Computed values

Crystal, System, Method, Remark, Result
isolated neutral Cl–Ba atom pair, "lowest electronic state found, spin-unrestricted", scalar-relativistic MP2, unlike r2SCAN's, net number of unpaired spins (1.3 Å apart) 1
isolated neutral W–Bi atom pair, "lowest electronic state found, spin-unrestricted", scalar-relativistic r²SCAN, -, net number of unpaired spins (1.8 Å apart) 3; net number of unpaired spins (2 Å apart) 3
isolated neutral Al–Ir atom pair, "lowest electronic state found, spin-unrestricted", scalar-relativistic r²SCAN, -, net number of unpaired spins (0.25 Å apart) 0.00; net number of unpaired spins (0.3 Å apart) 2; net number of unpaired spins (0.35 Å apart) 2; net number of unpaired spins (0.4 Å apart) 0.00; net number of unpaired spins (0.45 Å apart) 0.00; net number of unpaired spins (0.5 Å apart) 0.00
isolated neutral Zn–Lu atom pair, "lowest electronic state found, spin-unrestricted", scalar-relativistic CCSD(T), "less sure, as one determinant describes the pair poorly; unlike r2SCAN's", net number of unpaired spins (2 Å apart) 1
isolated neutral N–V atom pair, "lowest electronic state found, spin-unrestricted", scalar-relativistic MP2, unlike r2SCAN's, net number of unpaired spins (0.45 Å apart) 0.00; net number of unpaired spins (0.5 Å apart) 0.00; net number of unpaired spins (1.4 Å apart) 0.00
isolated neutral Rb–Y atom pair, "lowest electronic state found, spin-unrestricted", scalar-relativistic r²SCAN, -, net number of unpaired spins (3.25 Å apart) 2
isolated neutral C–Rh atom pair, "lowest electronic state found, spin-unrestricted", scalar-relativistic r²SCAN, -, net number of unpaired spins (0.15 Å apart) 3; net number of unpaired spins (0.2 Å apart) 1; net number of unpaired spins (0.25 Å apart) 1; net number of unpaired spins (0.3 Å apart) 1; net number of unpaired spins (0.35 Å apart) 1; net number of unpaired spins (0.4 Å apart) 1
isolated neutral P–La atom pair, "lowest electronic state found, spin-unrestricted", scalar-relativistic r²SCAN, -, net number of unpaired spins (0.7 Å apart) 2; net number of unpaired spins (0.8 Å apart) 2; net number of unpaired spins (0.9 Å apart) 2; net number of unpaired spins (1 Å apart) 2; net number of unpaired spins (1.1 Å apart) 2; net number of unpaired spins (1.2 Å apart) 2
isolated neutral Ag–Hf atom pair, "lowest electronic state found, spin-unrestricted", scalar-relativistic Hartree-Fock, unlike r2SCAN's, net number of unpaired spins (1.3 Å apart) 5; net number of unpaired spins (2.4 Å apart) 3
isolated neutral O–Co atom pair, "lowest electronic state found, spin-unrestricted", scalar-relativistic r²SCAN, -, net number of unpaired spins (0.125 Å apart) 1; net number of unpaired spins (0.15 Å apart) 1; net number of unpaired spins (0.2 Å apart) 1; net number of unpaired spins (0.25 Å apart) 1; net number of unpaired spins (0.3 Å apart) 1; net number of unpaired spins (0.35 Å apart) 1
isolated neutral Rb–Bi atom pair, "lowest electronic state found, spin-unrestricted", scalar-relativistic r²SCAN, -, net number of unpaired spins (0.35 Å apart) 2; net number of unpaired spins (0.45 Å apart) 6; net number of unpaired spins (0.5 Å apart) 6; net number of unpaired spins (0.6 Å apart) 4; net number of unpaired spins (0.7 Å apart) 0.00; net number of unpaired spins (0.8 Å apart) 0.00
an isolated pair of neutral Kr and Nb atoms, "lowest electronic state found, spin-unrestricted", scalar-relativistic r²SCAN, -, net number of unpaired spins (1.3 Å apart) 1; net number of unpaired spins (1.4 Å apart) 3; net number of unpaired spins (1.5 Å apart) 3; net number of unpaired spins (1.6 Å apart) 5; net number of unpaired spins (1.8 Å apart) 5; net number of unpaired spins (2 Å apart) 5